diffusion of Mo in bulk bcc W
functional: RPBE
remark: the same calculation in r2SCAN missed its lab check
migration barrier of the Mo_W–V_W complex: 1.67 eV